missing oxygen atom in amorphous In-Sn oxide with an In-to-Sn atomic ratio of 9:1, mean across sites; HISS (remark: a learned potential made the glass; not checked against measurements); lowest one-hop vacancy diffusion barrier, q = +2: 0.62 eV
Cl on O's site in amorphous In-Ga oxide (In:Ga = 3:1), mean over sites; HISS (remark: a learned potential made the glass; not checked against measurements; a lower hop is often missed; one hop doesn't show how mobile it is); minimum E_a for a single Cl hop (q = +1): 1.35 eV
vacant O site in amorphous In–Sn–Zn oxide (In:Sn:Zn = 3:1:2), mean across sites; HSE06 (remark: a learned potential made the glass; not checked against measurements); lowest one-hop vacancy diffusion barrier, q = +2: 0.66 eV
Cl_O defect in a-In-Ga-O (In/Ga = 1/2), mean across sites; HISS (remark: a learned potential made the glass; not checked against measurements; a lower hop is often missed; one hop doesn't show how mobile it is); minimum E_a for a single Cl hop (q = +1): 2.14 eV
H interstitial in an amorphous In-Sc mixed oxide (In:Sc = 5:1 by moles of metal), mean across sites; HSE06 (remark: a learned potential made the glass; not checked against measurements; in r2SCAN it would probably ionise first at some sites); ΔE‡ of the lowest-barrier H hop among metals, defect charge -1: 0.79 eV